aluminum molybdenum nitride (AlMo<sub>4</sub>N<sub>5</sub>) in P6<sub>3</sub>mc, #186 by r2SCAN meta-GGA => V/N 10 Å³/atom
NiBSb<sub>2</sub> in P2<sub>1</sub>/c, #14 by r2SCAN+rVV10 => V/N 18 Å³/atom
rhenium manganese boride (Re<sub>2</sub>MnB) in Cmcm, #63 by DFT (PBEsol) => V/N 11 Å³/atom
Nb3N5 in Cmcm by r2SCANh => V/N 13 Å³/atom
silver zinc carbide (AgZn<sub>5</sub>C<sub>3</sub>) in Pmc2<sub>1</sub>, #26 by r2SCAN meta-GGA => V/N 13 Å³/atom
calcium zinc cobalt telluride (CaZn<sub>2</sub>CoTe<sub>4</sub>) in P-1, #2 by r2SCAN meta-GGA => V/N 28 Å³/atom
monoclinic CoCuB2O5 in C2/c by r2SCAN+U => V/N 10 Å³/atom
CuMnVI6 in P-1 by r2SCAN+U+rVV10 => V/N 34 Å³/atom
Ti3MoN5 in Amm2 by r2SCAN meta-GGA => V/N 10 Å³/atom
Sn2MoO7 in P-1 by r2SCAN+rVV10 => V/N 12 Å³/atom
Pu-Cu-Hg compound PuCuHg in P-62m, #189 by r2SCAN meta-GGA => V/N 21 Å³/atom
ScGe<sub>3</sub>As<sub>5</sub> in P3m1, #156 by r2SCAN+rVV10 => V/N 23 Å³/atom